compound  space group  case  experiment  theory  remark  result
alpha-vanadium pentoxide  -  2D slab, thickness 1 layer  V2O5 (Pmmn): band gap 2.17 eV (n-type, bulk oxide)  r2SCAN+rVV10  -  theoretical band gap 2.53 eV
Hf1 O8 Zr3  Pmm2, #25  -  -  PBE  -  theoretical largest energy gap near the Fermi level 4.158 eV; theoretical highest occupied to lowest unoccupied eigenvalue gap 4.158 eV
In1 Li1 O1  Cmmm, #65  at a (110) biaxial strain of -0.8%, indices referred to the ordered structure's axes  -  PBEsol  -  density of states within about 0.4 eV of the Fermi energy 0.158 states/eV per atom
As3 Ge2 P1 Zn2  C2, #5  -  -  PBE  -  incompressibility 63 GPa
boron phosphide  P-6m2, #187  V_B (q = 0) defect (site 2 of 2), P-rich case, periodic cell with 36 atoms  -  SevenNet-l3i5 (machine-learned potential)  doubtful: it includes the strain energy of another functional's geometry  defect formation enthalpy ΔHf 2.19 eV
Hf2 S3 Se1  -  2D slab  -  HSE06  -  IP 6.61 eV
boron nitride  F-43m, #216  (110) surface, film 9.0 angstroms in thickness  bulk BN (β, F-43m): band gap 6.27 eV (indirect)  HSE06@PBE  -  theoretical band gap 3.78 eV
Ge1 Si3  P3m1, #156  (11-20) surface, slab thickness 11.7 Å, H-passivated  -  PBE0@PBE  -  IP 5.23 eV
C1 Si11  Pmm2, #25  -  -  PBEsol  -  cell volume per atom 18.1 Å3/atom
As1 Ga1 P2 Se6  R3, #146  2D slab, 4 monolayers  -  HSE06@PBE  doubtful  IP 5.32 eV
TaV  P21/m  -  -  PBE  -  density of states within about 0.2 eV of the Fermi energy 1.559 states/eV per atom; average Fermi velocity 3.136 10⁵ m/s
Si2 Ta1 Ti1  Immm, #71  (100) surface, film 5.4 angstroms in thickness  -  WC  doubtful  density of states within about 0.2 eV of the Fermi energy 0.842 states/eV per atom
orthorhombic silicon phosphide  Cmc21, #36  2D slab, thickness 1 layer  -  PBE+D3(BJ)  -  electron affinity χ 3.90 eV
As1 Ga1 In1 P1  R3m, #160  (11-20) surface, film 8.3 angstroms in thickness  -  r2SCAN  -  electron affinity χ 3.84 eV
ScGaN2  R-3m  (10-10) surface, 5.4 Å film  -  LDA  -  theoretical band gap 0.94 eV
Al3 As2 Sb1  P3m1, #156  (11-20) surface, film 4.1 angstroms in thickness  -  r2SCAN+rVV10  -  theoretical minimum direct energy gap 2.243 eV